Computed values

When TcCoAl (space group No. 107) is calculated with r2SCAN, the shear elastic modulus is 94 GPa and the E-modulus is 246 GPa.